Calculated properties

DD-PBE0 on HSE06 geometries run on beta-Si3N4 [P63/m], Ge on Si's site next to a vacancy of N, charge 0, spin 1/2, on the N site with 3 Si at a mean 1.73 Å, about Cs symmetry, nucleus: N with 3 Si at 1.73 to 1.75 Å, 3.69 Å from the atom with the most spin, mean of 2 alike finished: ¹⁴N Fermi contact hyperfine constant = 8.29 MHz, ¹⁴N anisotropic hyperfine constant b (A∥ = a + 2b) = 0.90 MHz, ¹⁴N nuclear quadrupole coupling constant = -2.36 MHz, N↑ − N↓ in the atom's Voronoi cell = 0.017 electrons